Q: What does HSE06 + Boltzmann transport with a constant mean free path give for Zr5AgIn3 (space group P63/mcm) (r2SCAN structure) (remark: not checked against measurements)?
A: The transverse orbital magnetoresistance Δρ/ρ (averaged over three axes, with field times mean free path at 100 T nm) is 5.2 %, the transverse orbital magnetoresistance Δρ/ρ (averaged over three axes, with field times mean free path at 1000 T nm) is 120 %, the longitudinal orbital magnetoresistance Δρ/ρ (averaged over three axes, with field times mean free path at 100 T nm) is 3.4 % and the longitudinal orbital magnetoresistance Δρ/ρ (averaged over three axes, with field times mean free path at 1000 T nm) is 45 %.

Q: What does LAK + Boltzmann transport with a constant mean free path give for Cu4Y3Ge4 (space group Immm, orthorhombic) (r2SCAN-relaxed structure, a < b < c) (remark: not checked against measurements)?
A: The transverse orbital magnetoresistance Δρ/ρ (averaged over three axes, with field times mean free path at 100 T nm) is 1.5 %, the transverse orbital magnetoresistance Δρ/ρ (averaged over three axes, with field times mean free path at 1000 T nm) is 37 %, the longitudinal orbital magnetoresistance Δρ/ρ (averaged over three axes, with field times mean free path at 100 T nm) is 0.49 % and the longitudinal orbital magnetoresistance Δρ/ρ (averaged over three axes, with field times mean free path at 1000 T nm) is 9.6 %.

Q: What does LAK + Boltzmann transport with a constant mean free path give for Chevrel-phase Mo3Te4 (after r2SCAN structural relaxation) (remark: not checked against measurements)?
A: The transverse orbital magnetoresistance Δρ/ρ (averaged over three axes, with field times mean free path at 100 T nm) is 6.0 %, the transverse orbital magnetoresistance Δρ/ρ (averaged over three axes, with field times mean free path at 1000 T nm) is 130 %, the longitudinal orbital magnetoresistance Δρ/ρ (averaged over three axes, with field times mean free path at 100 T nm) is 3.1 % and the longitudinal orbital magnetoresistance Δρ/ρ (averaged over three axes, with field times mean free path at 1000 T nm) is 49 %.

Task: estimate the HSE06 + Boltzmann transport with a constant mean free path result for GaPdY (space group Pnma, orthorhombic) (structure optimized with r2SCAN, axes chosen so that c > a > b) (remark: not checked against measurements).
Answer: transverse orbital magnetoresistance Δρ/ρ (averaged over three axes, with field times mean free path at 100 T nm) 2.3 %, transverse orbital magnetoresistance Δρ/ρ (averaged over three axes, with field times mean free path at 1000 T nm) 51 %, longitudinal orbital magnetoresistance Δρ/ρ (averaged over three axes, with field times mean free path at 100 T nm) 1.2 % and longitudinal orbital magnetoresistance Δρ/ρ (averaged over three axes, with field times mean free path at 1000 T nm) 22 %

Task: estimate the LAK + Boltzmann transport with a constant mean free path result for Cs2AgAuCl6 (space group Fm-3m) (r2SCAN structure) (remark: not checked against measurements; without dispersion, so weakly bound layers or chains may lie too far apart).
Answer: transverse orbital magnetoresistance Δρ/ρ (averaged over three axes, with field times mean free path at 100 T nm) 2.3 %, transverse orbital magnetoresistance Δρ/ρ (averaged over three axes, with field times mean free path at 1000 T nm) 46 %, longitudinal orbital magnetoresistance Δρ/ρ (averaged over three axes, with field times mean free path at 100 T nm) 0.57 % and longitudinal orbital magnetoresistance Δρ/ρ (averaged over three axes, with field times mean free path at 1000 T nm) 8.9 %

Q: What does r²SCAN + Boltzmann transport with a constant mean free path give for Pd2BaP4 (space group I4/mmm, tetragonal) (after r2SCAN structural relaxation) (remark: not checked against measurements)?
A: The transverse orbital magnetoresistance Δρ/ρ (averaged over three axes, with field times mean free path at 100 T nm) is 3.1 %, the transverse orbital magnetoresistance Δρ/ρ (averaged over three axes, with field times mean free path at 1000 T nm) is 88 %, the longitudinal orbital magnetoresistance Δρ/ρ (averaged over three axes, with field times mean free path at 100 T nm) is 0.93 % and the longitudinal orbital magnetoresistance Δρ/ρ (averaged over three axes, with field times mean free path at 1000 T nm) is 20 %.

Task: estimate the LAK + Boltzmann transport with a constant mean free path result for rock-salt SnSb (after r2SCAN structural relaxation) (remark: not checked against measurements; without dispersion, so weakly bound layers or chains may lie too far apart).
Answer: transverse orbital magnetoresistance Δρ/ρ (averaged over three axes, with field times mean free path at 100 T nm) 0.81 %, transverse orbital magnetoresistance Δρ/ρ (averaged over three axes, with field times mean free path at 1000 T nm) 16 %, longitudinal orbital magnetoresistance Δρ/ρ (averaged over three axes, with field times mean free path at 100 T nm) 0.12 % and longitudinal orbital magnetoresistance Δρ/ρ (averaged over three axes, with field times mean free path at 1000 T nm) 4.3 %

Task: estimate the r²SCAN + Boltzmann transport with a constant mean free path result for Ru6Nb7B8 (space group P6/m, hexagonal) (after r2SCAN structural relaxation) (remark: not checked against measurements).
Answer: transverse orbital magnetoresistance Δρ/ρ (averaged over three axes, with field times mean free path at 100 T nm) 3.4 %, transverse orbital magnetoresistance Δρ/ρ (averaged over three axes, with field times mean free path at 1000 T nm) 94 %, longitudinal orbital magnetoresistance Δρ/ρ (averaged over three axes, with field times mean free path at 100 T nm) 1.5 % and longitudinal orbital magnetoresistance Δρ/ρ (averaged over three axes, with field times mean free path at 1000 T nm) 29 %

Task: estimate the LAK + Boltzmann transport with a constant mean free path result for Hg3Zr (space group Pm-3m, cubic) (after r2SCAN structural relaxation) (remark: not checked against measurements; the lattice has imaginary phonons at 295 K in one or more functionals).
Answer: transverse orbital magnetoresistance Δρ/ρ (averaged over three axes, with field times mean free path at 100 T nm) 2.2 %, transverse orbital magnetoresistance Δρ/ρ (averaged over three axes, with field times mean free path at 1000 T nm) 41 %, longitudinal orbital magnetoresistance Δρ/ρ (averaged over three axes, with field times mean free path at 100 T nm) 0.53 % and longitudinal orbital magnetoresistance Δρ/ρ (averaged over three axes, with field times mean free path at 1000 T nm) 9.8 %

Q: What does r²SCAN + Boltzmann transport with a constant mean free path give for Sn6Ru4Y (space group I-42m, tetragonal) (after r2SCAN structural relaxation) (remark: not checked against measurements)?
A: The transverse orbital magnetoresistance Δρ/ρ (averaged over three axes, with field times mean free path at 100 T nm) is 1.0 %, the transverse orbital magnetoresistance Δρ/ρ (averaged over three axes, with field times mean free path at 1000 T nm) is 38 %, the longitudinal orbital magnetoresistance Δρ/ρ (averaged over three axes, with field times mean free path at 100 T nm) is 0.49 % and the longitudinal orbital magnetoresistance Δρ/ρ (averaged over three axes, with field times mean free path at 1000 T nm) is 19 %.

Q: What does r²SCAN + Boltzmann transport with a constant mean free path give for Ti6O (space group P-31m, trigonal) (after r2SCAN structural relaxation) (remark: not checked against measurements)?
A: The transverse orbital magnetoresistance Δρ/ρ (averaged over three axes, with field times mean free path at 100 T nm) is 1.1 %, the transverse orbital magnetoresistance Δρ/ρ (averaged over three axes, with field times mean free path at 1000 T nm) is 25 %, the longitudinal orbital magnetoresistance Δρ/ρ (averaged over three axes, with field times mean free path at 100 T nm) is 0.62 % and the longitudinal orbital magnetoresistance Δρ/ρ (averaged over three axes, with field times mean free path at 1000 T nm) is 11 %.

Q: What does r²SCAN+SOC + Boltzmann transport with a constant mean free path give for AuSc (space group Pm-3m, cubic) (after r2SCAN structural relaxation) (remark: not checked against measurements; the lattice has imaginary phonons at 295 K in one or more functionals)?
A: The transverse orbital magnetoresistance Δρ/ρ (averaged over three axes, with field times mean free path at 100 T nm) is 0.52 %, the transverse orbital magnetoresistance Δρ/ρ (averaged over three axes, with field times mean free path at 1000 T nm) is 16 %, the longitudinal orbital magnetoresistance Δρ/ρ (averaged over three axes, with field times mean free path at 100 T nm) is 0.087 % and the longitudinal orbital magnetoresistance Δρ/ρ (averaged over three axes, with field times mean free path at 1000 T nm) is 2.7 %.